[mBEEF] Sc4CGa2 [I4/mmm, #139]: ΔHf = -0.58 eV per atom
[PBEsol] Hf3Rh2PdAl3 [P-62m, #189]: ΔHf = -0.84 eV per atom
[PBEsol] AgCd2InS4 [Cm, #8]: ΔHf = -0.52 eV per atom
[MACE-MPA-0 (machine-learned potential)] HfTi2Cr2N5 [R3m, #160], ordered R3m structure with 30% unlike-atom pairs (remark: not the ground state): ΔHf = -1.23 eV per atom
[HSE06] ScAu6Zn [P4/mmm, #123]: ΔHf = -0.33 eV per atom
[PBEsol] Os2Ir [C2/m]: ΔHf = 0.06 eV per atom
[LDA] MgGaB4 [P6/mmm] (remark: doubtful: it includes the strain energy of another functional's geometry): ΔHf = 0.08 eV per atom
[MS-PBEl] MgVSe2 [C2/m, #12]: ΔHf = -1.02 eV per atom